Calculated properties

We ran HSE06 on a neutral interstitial carbon atom (C_{i}) in Ca6SnZn5 [Immm] (24 atoms/cell) and found that its density of states within about 0.4 eV of the Fermi level is 0.393 states/eV per atom. When FeNi6Pt [P-6m2] is calculated with r²SCAN, the magnetic moment is 0.99 μB per atom. When MoNbW [I4mm] is calculated with r²SCAN, the density of states within about 0.2 eV of the Fermi level is 0.395 states/eV per atom and the mean Fermi velocity is 8.164 10⁵ m/s. We ran PET-OMat-S (machine-learned potential) on V4CoRu3 [Im-3m] and found that its shear modulus (Hill average) is 72.94 GPa, its Young's modulus (Hill average) is 196.8 GPa, its highest zone-centre vibration of the computed cell is 265.9 cm⁻¹, its energy of mixing from VRu and VCo in the Pm-3m structure is 3.315 meV/atom, its Poisson's ratio (Hill average) is 0.349 and its longitudinal speed of sound in a polycrystal is 5.962 km/s. We ran EAM (force field) on the (110) surface of W5Mo4 [I4/mmm] (13.3 Å film) and found that its surface energy is 2.24 J/m². We ran r²SCAN+rVV10 on Cr5S8 [C2/m] (remark: not the ground state) and found that its density of states within about 0.4 eV of the Fermi level is 0.287 states/eV per atom, its spin polarisation near the Fermi level is 94.54 % and its largest spin moment on one atom is 2.957 μB. When Ti5Mo5Ge3Si3 [Cm] is calculated with r²SCAN, the lattice constant a is 9.103 Å, the lattice constant b is 9.090 Å and the lattice constant c is 7.370 Å. When BBaPRu2 [I4mm] is calculated with PET-OMAD-S (machine-learned potential), the formation energy is -0.63 eV per atom. We ran r²SCAN on Al2Ni3(100) surface [Fdd2] (6.3-Å-thick slab) (remark: doubtful: the cells may differ in a second way, such as a distortion that only some of them made, so their differences needn't come from the stated change) and found that its work function is 4.82 eV. We ran HSE06 on Mo substituting for Ti in TiNi2ZnAl4 [I4/mmm] (1 in 4) and found that its density of states within about 0.4 eV of the Fermi level is 0.243 states/eV per atom. We ran LDA on the (111) surface of L12 Mn3Sb [Pm-3m] (8.7 Å film) and found that its density of states within about 0.2 eV of the Fermi level is 1.427 states/eV per atom, its spin polarisation near the Fermi level is -29.68 % and its largest spin moment on one atom is 3.143 μB. When AgBr4ClPb2(100) surface [C2/m] (11.9-Å-thick slab) is calculated with HSE12, the ionization energy is 7.35 eV. When Mg4IrCu [P4/mmm] is calculated with PBEsol, the bulk modulus is 69 GPa. We ran PET-OMat-S (machine-learned potential) on fully lithiated graphite (C6Li) and found that its volume is 8.7 Å³ per atom. When gallium-site cadmium (Cd_{Ga}) in GaRu2Sc4Sn [R-3m] (site fraction 1/4) is calculated with OFR2, the density of states within about 0.4 eV of the Fermi level is 0.517 states/eV per atom. We ran PBEsol on As3P2SbScY5 [Cm] and found that its volume is 23.3 Å³ per atom.